| Compound | Case | Method | Remark | Result |
|---|---|---|---|---|
| TiN(111) with θ(O) = 1 at the next N sites and θ(H) = 1/3 on top of the O | reaction O-H* + Ru(acac)2(CO)2 → O-Ru(acac)(CO)2* + Hacac (Ru(acac)2(CO)2 = bis(acetylacetonato)dicarbonylruthenium), 1.62 nm² cell, gas at 10 Pa | transition-state theory on rev-vdW-DF2//r²SCAN+rVV10 | this method missed its lab check on sticking probabilities; from a constrained structure, not a true saddle; its electronic state is in doubt; with estimated vibrations | log10 of the site-normalized net reaction rate in s⁻¹ at 150 °C, with competing channels neglected -6.7; log10 of the site-normalized net reaction rate in s⁻¹ at 250 °C, with competing channels neglected -6.7; log10 of the site-normalized net reaction rate in s⁻¹ at 350 °C, with competing channels neglected -6.7; log10 of the site-normalized net reaction rate in s⁻¹ at 450 °C, with competing channels neglected -6.6 |
| a-SiO2 slab with 4.1 surface OH per nm² | reaction Co(CO)3(NO) → Co(CO)2(NO)* + CO at a full inhibitor layer of (dimethylamino)trimethylsilane (bound by SiMe3(NMe2) + H* → SiC3H9* + C2H7N; 2.8 per nm²), 1.45 nm² cell, gas at 10 Pa | transition-state theory on ωB97M-V//r²SCAN+rVV10 | not checked against measurements; its electronic state is in doubt; one patch of a glass that a learned potential made; the slab has a lower form; with estimated vibrations | log10 of the site-normalized net reaction rate in s⁻¹ at 150 °C, with competing channels neglected -7.5; log10 of the site-normalized net reaction rate in s⁻¹ at 250 °C, with competing channels neglected -5.9; log10 of the site-normalized net reaction rate in s⁻¹ at 350 °C, with competing channels neglected -4.8 |
| bare (110) face of tungsten | reaction [C4H9S]* + SiH2(NEt2)2 → NEt2* + [C4H9S]SiH2(NEt2) (SiH2(NEt2)2 = bis(diethylamino)silane) at a full inhibitor layer of butanethiol (bound by BuSH → C4H9S* + ½ H2; 6.1 per nm²), 1.48 nm² cell, gas at 10 Pa | transition-state theory on optB88-vdW//r²SCAN+rVV10 | not checked against measurements; from a constrained structure, not a true saddle; the final products' energy is unknown; with estimated vibrations | log10 of the site-normalized net reaction rate in s⁻¹ at 150 °C, with competing channels neglected -111.0; log10 of the site-normalized net reaction rate in s⁻¹ at 250 °C, with competing channels neglected -90.4; log10 of the site-normalized net reaction rate in s⁻¹ at 350 °C, with competing channels neglected -76.4 |
| a-HfO2 slab with 6.7 surface OH per nm² | reaction O-H* + Hf(OiPr)4 → O-Hf(OiPr)3* + iPrOH (Hf(OiPr)4 = tetraisopropoxohafnium) at a full inhibitor layer of bis(dimethylamino)dimethylsilane (bound by SiMe2(NMe2)2 + H* → SiC4H12N* + C2H7N; 1.7 per nm²), 1.19 nm² cell, gas at 10 Pa | transition-state theory on r²SCAN+rVV10 | not checked against measurements; a surface atom is drawn up, over an unknown barrier; crowded by its periodic images; from a constrained structure, not a true saddle; one patch of a glass that a learned potential made; the top may be a constrained point on the way into the layer; with estimated vibrations | log10 of the site-normalized net reaction rate in s⁻¹ at 150 °C, with competing channels neglected -9.2; log10 of the site-normalized net reaction rate in s⁻¹ at 250 °C, with competing channels neglected -8.4; log10 of the site-normalized net reaction rate in s⁻¹ at 350 °C, with competing channels neglected -7.8 |
| amorphous MoO3 with 4.1 OH/nm² (model of the native oxide on Mo) | reaction O-H* + MoO2Cl2 → O-MoO2Cl* + HCl at a full inhibitor layer of acetic acid (bound by AcOH + OH* → C2H3O2* + H2O; 4.1 per nm²), less one molecule per cell,, 1.46 nm² cell, gas at 10 Pa | transition-state theory on rev-vdW-DF2//r²SCAN+rVV10 | not checked against measurements; a structure isn't fully relaxed; from a constrained structure, not a true saddle; one patch of a glass that a learned potential made; the reference layer relaxed to a lower form; with estimated vibrations | log10 of the site-normalized net reaction rate in s⁻¹ at 250 °C, with competing channels neglected 0.2; log10 of the site-normalized net reaction rate in s⁻¹ at 400 °C, with competing channels neglected -0.1; log10 of the site-normalized net reaction rate in s⁻¹ at 550 °C, with competing channels neglected -0.2 |
| bare (111) face of copper | reaction Ru(C6H6)(chd) → C12H13Ru* + H* (by C-H scission; Ru(C6H6)(chd) = (benzene)(1,3-cyclohexadiene)ruthenium) at a full inhibitor layer of butanethiol (bound by BuSH → C4H9S* + ½ H2; 6.1 per nm²), less one molecule per cell,, 1.48 nm² cell, gas at 10 Pa | transition-state theory on optB88-vdW//r²SCAN+rVV10 | not checked against measurements; assumes that the H is carried off; with estimated vibrations | log10 of the site-normalized net reaction rate in s⁻¹ at 150 °C, with competing channels neglected -25.6; log10 of the site-normalized net reaction rate in s⁻¹ at 250 °C, with competing channels neglected -20.9; log10 of the site-normalized net reaction rate in s⁻¹ at 350 °C, with competing channels neglected -17.6 |
| bare (0001) face of ruthenium | reaction [C5H14NSi]* + Ru(EtCp)2 → EtCp* + [C5H14NSi]Ru(EtCp)* (Ru(EtCp)2 = bis(ethylcyclopentadienyl)ruthenium) at a full inhibitor layer of (dimethylamino)trimethylsilane (bound by SiMe3(NMe2) → SiC5H14N* + ½ H2; 1.9 per nm²), 1.57 nm² cell, gas at 10 Pa | transition-state theory on rev-vdW-DF2//r²SCAN+rVV10 | not checked against measurements; from a constrained structure, not a true saddle; the final products' energy is unknown; with estimated vibrations | log10 of the site-normalized net reaction rate in s⁻¹ at 150 °C, with competing channels neglected -53.0; log10 of the site-normalized net reaction rate in s⁻¹ at 250 °C, with competing channels neglected -43.2; log10 of the site-normalized net reaction rate in s⁻¹ at 350 °C, with competing channels neglected -36.5 |